{"formula": "MoO8V2", "sg": "Cmm2, no. 35", "case": "uniaxial strain ∥ [100]: -1.5%", "xc": "PET-MAD-S 1.6 (machine-learned potential)", "strain energy [meV atom⁻¹]": 1.626, "uniaxial tensile stress (negative in compression) [GPa]": -2.553}
{"formula": "CaFe2Si2", "sg": "I4/mmm", "case": "-2% uniaxial strain along [001]", "xc": "DFT (PBEsol)", "strain energy [meV atom⁻¹]": 1.751, "uniaxial tensile stress (negative in compression) [GPa]": -1.446}
{"formula": "AsGaSZn", "sg": "R3m, no. 160", "case": "(0001)-plane biaxial strain: +1.6%", "xc": "DFT (PBEsol)", "strain energy [meV atom⁻¹]": 4.451, "mean in-plane stress σ∥ (positive = tensile) [GPa]": 2.408}
{"formula": "eta-AuSn4", "sg": "Ccce, no. 68", "case": "uniaxial strain ∥ [100]: +1.2%", "xc": "r2SCAN meta-GGA", "remark": "doubtful", "strain energy [meV atom⁻¹]": 0.930}